Calculated properties

HfTa₃O₈ (C2/m) / WC / density of electronic states g(E) within roughly 0.4 eV on either side of the Fermi level 0.429 states/eV per atom
cubic Mo₄GaSe₈, +1.6% biaxial strain in the (001) plane / DFT-PBEsol (remark: doubtful) / density of electronic states g(E) within roughly 0.4 eV on either side of the Fermi level 0.376 states/eV per atom
PdCu₂O₄ (I4₁/a), on the lattice of NiCu2O4 / DFT-PBEsol / density of electronic states g(E) within roughly 0.4 eV on either side of the Fermi level 0.408 states/eV per atom
Zr4AlN3 (P63/mmc), on the lattice of Ti4AlN3 / DFT-r2SCAN / density of electronic states g(E) within roughly 0.4 eV on either side of the Fermi level 0.211 states/eV per atom
Ta₃AlC₂ MAX phase, -1.5% biaxial strain in the (0001) plane / DFT-PBE / density of electronic states g(E) within roughly 0.4 eV on either side of the Fermi level 0.167 states/eV per atom / strain energy E_s 9.610 meV per atom / avg. in-plane stress (+ = tension) -7.894 GPa
Ru₃WO₈ (R3̄), +2.4% biaxial strain in the (0001) plane / DFT-PBEsol / density of electronic states g(E) within roughly 0.4 eV on either side of the Fermi level 0.657 states/eV per atom / avg. in-plane stress (+ = tension) 10.10 GPa
TaW₃S₇Te (Cm) / PBE+D3(BJ) / density of electronic states g(E) within roughly 0.4 eV on either side of the Fermi level 0.252 states/eV per atom
Ti₂ZrNbGe₂Si₆ (C222), +1.6% biaxial strain in the (010) plane, other dimensions held / DFT-r2SCAN / density of electronic states g(E) within roughly 0.4 eV on either side of the Fermi level 0.288 states/eV per atom / avg. in-plane stress (+ = tension) 4.774 GPa